First-principles data

Q: What does vdW-DF3-opt1 give for a (100) film of BaPd2Sb2 (about 7 Å thick, with Cu for the outermost Pd) (remark: doubtful)?
A: The density of states within about 0.2 eV of the Fermi energy is 0.500 states/eV per atom.

Task: estimate the HSE06 result for the Ru4Ni3 (001) surface (C2/m) (film thickness 7.6 Å).
Answer: density of states within about 0.2 eV of the Fermi energy 0.861 states/eV per atom

Task: estimate the HSE06 result for the Ca4Mg (110) surface (P-421c) (film thickness 9.9 Å) (remark: doubtful).
Answer: density of states within about 0.2 eV of the Fermi energy 0.817 states/eV per atom

Q: What does r2SCAN+SOC give for the (010) surface of Pd3Ge (Pnma) (7.8 Å film)?
A: The density of states within about 0.2 eV of the Fermi energy is 0.464 states/eV per atom.

Task: estimate the HSE06 result for the ordered Zr0.5Ti0.5N (10-10) surface (P-3m1) (film thickness 3.6 Å).
Answer: density of states within about 0.2 eV of the Fermi energy 0.310 states/eV per atom

Q: What does r2SCAN give for the (100) surface of LaRuFeSi2 (I-4m2) (6.2 Å film)?
A: The density of states within about 0.2 eV of the Fermi energy is 0.673 states/eV per atom, the spin polarization near E_F is -13.98 % and the max. atomic spin moment m_s is 2.613 μ_B.

Task: estimate the r2SCAN+rVV10 result for GeSeTe (P3m1).
Answer: density of states within about 0.2 eV of the Fermi energy 0.497 states/eV per atom and avg. Fermi velocity v_F 5.724 10⁵ m/s

Task: estimate the vdW-DF3-opt2 result for the (0001) surface of MoPt3Pd3 (P63/m) (4.5 Å film).
Answer: density of states within about 0.2 eV of the Fermi energy 1.241 states/eV per atom

Q: What does BEEF-vdW give for the Rh4Co (10-11) surface (R-3m) (film thickness 9.2 Å)?
A: The density of states within about 0.2 eV of the Fermi energy is 1.569 states/eV per atom, the spin polarization near E_F is -10.61 % and the max. atomic spin moment m_s is 1.823 μ_B.

Q: What does PBEsol give for the Sc2N (11-20) surface (P63mc) (film thickness 6.4 Å)?
A: The density of states within about 0.2 eV of the Fermi energy is 0.976 states/eV per atom.

Q: What does HSE06 give for VHf2NbC4 (C2/m)?
A: The density of states within about 0.2 eV of the Fermi energy is 0.309 states/eV per atom.

Q: What does PBEsol give for the LaIrAl2 (001) surface (Cmcm) (film thickness 14.6 Å)?
A: The density of states within about 0.2 eV of the Fermi energy is 0.570 states/eV per atom.

Task: estimate the PBEsol result for a (001) film of YRuSn2 (~11 Å thick, indexed on the ordered crystal's axes, outermost Sn replaced by In).
Answer: density of states within about 0.2 eV of the Fermi energy 0.636 states/eV per atom

Q: What does r2SCAN give for LuCuCoP2 (I-4m2)?
A: The density of states within about 0.2 eV of the Fermi energy is 0.291 states/eV per atom.

Q: What does PBEsol give for ScMo2Al4 (I4/mmm)?
A: The density of states within about 0.2 eV of the Fermi energy is 0.501 states/eV per atom, the Voigt–Reuss–Hill shear modulus is 90.98 GPa, the Hill-averaged Young's modulus is 225.4 GPa, the elastic stiffness constant C11 is 247.4 GPa, the elastic stiffness constant C12 is 107.8 GPa and the elastic stiffness constant C13 is 68.04 GPa.

Q: What does PBEsol give for the YAuIn (10-10) surface (P-62m) (film thickness 13.2 Å)?
A: The density of states within about 0.2 eV of the Fermi energy is 0.667 states/eV per atom.

Q: What does PBEsol give for the Zr2Ti3Ni2 (010) surface (C2/m) (film thickness 9.7 Å)?
A: The density of states within about 0.2 eV of the Fermi energy is 1.430 states/eV per atom.

Q: What does HSE06 give for the Au3In3Sn (10-11) surface (R-3) (film thickness 13.1 Å) (remark: doubtful)?
A: The density of states within about 0.2 eV of the Fermi energy is 0.333 states/eV per atom.

Task: estimate the r2SCAN result for the Co4ZnGa3 (110) surface (P4/mmm) (film thickness 4.0 Å).
Answer: density of states within about 0.2 eV of the Fermi energy 0.603 states/eV per atom, spin polarization near E_F -37.80 % and max. atomic spin moment m_s 1.702 μ_B

Task: estimate the r2SCAN result for the (100) surface of TiTaCu (P4/nmm) (4.8 Å film).
Answer: density of states within about 0.2 eV of the Fermi energy 0.857 states/eV per atom

Task: estimate the r2SCAN+rVV10 result for the Ir2CoGe4 (110) surface (C2/m) (film thickness 9.8 Å).
Answer: density of states within about 0.2 eV of the Fermi energy 0.577 states/eV per atom

Task: estimate the r2SCAN result for the VCo2Ga (110) surface (Fm-3m) (film thickness 6.0 Å) (remark: doubtful).
Answer: density of states within about 0.2 eV of the Fermi energy 0.641 states/eV per atom, spin polarization near E_F -34.79 % and max. atomic spin moment m_s 1.419 μ_B

Task: estimate the optB88-vdW result for the Pd2Cu2Sn (100) surface (C2/m) (film thickness 12.6 Å).
Answer: density of states within about 0.2 eV of the Fermi energy 0.391 states/eV per atom

Task: estimate the r2SCAN result for the (11-20) surface of HfTiInN (P-3m1) (7.9 Å film) (remark: doubtful).
Answer: density of states within about 0.2 eV of the Fermi energy 0.556 states/eV per atom